Q: What does PBEsol give for GaIn4P3As2 (R3m) (+3% strain along [11-20], no Poisson relaxation) (remark: without LO-TO splitting)?
A: The top zone-centre optical mode is 316 cm-1.

Task: estimate the LDA result for ZnMgLa2N (P4/mmm) (under an applied pressure of 3 GPa) (remark: without LO-TO splitting).
Answer: top zone-centre optical mode 610 cm-1

Task: estimate the SevenNet-l3i5 (machine-learned potential) result for Ga2InN2As (P3m1) (remark: without LO-TO splitting).
Answer: top zone-centre optical mode 515 cm-1

Q: What does MACE-MPA-0 (machine-learned potential) give for CsOsF6 (R-3m) (+1.2% shear strain between [1-100] and [11-20]) (remark: without LO-TO splitting)?
A: The top zone-centre optical mode is 637 cm-1.

Q: What does PBEsol give for Li2MgGeTe4 (I-4) (+2% biaxial strain in the (001) plane) (remark: without LO-TO splitting)?
A: The top zone-centre optical mode is 339 cm-1.

Task: estimate the r2SCAN result for Ba3SiSe5 (I4/mcm) (remark: without LO-TO splitting).
Answer: top zone-centre optical mode 440 cm-1

Q: What does PET-OMat-S (machine-learned potential) give for In5Sb3Se3 (Pmm2) (remark: without LO-TO splitting)?
A: The top zone-centre optical mode is 220 cm-1.

Task: estimate the PBEsol result for SnZnPbS3 (P3m1) (remark: without LO-TO splitting).
Answer: top zone-centre optical mode 253 cm-1

Q: What does r2SCAN give for BiPt4Mn4Sb3 (P-43m) (remark: without LO-TO splitting)?
A: The top zone-centre optical mode is 205 cm-1.

Q: What does HSE06+D3 give for AgPCO (P21/m) (remark: without LO-TO splitting)?
A: The top zone-centre optical mode is 2025 cm-1.

Q: What does SevenNet-0 (machine-learned potential) give for ZrCoNiSi2 (I-4m2) (remark: without LO-TO splitting)?
A: The top zone-centre optical mode is 471 cm-1.

Task: estimate the HSE06 result for B2 TiRu (Pm-3m) (+6.75% shear strain between [001] and [110]) (remark: without LO-TO splitting).
Answer: top zone-centre optical mode 253 cm-1